Computed values

rocksaline MgWN2 / DFT-PBE / cell volume per atom 9.9 A^3/atom